Calculated properties

SnAsSe2 in P21/m by GGA-PBEsol => average As-site bond length (8 nearest neighbors) 2.981 angstrom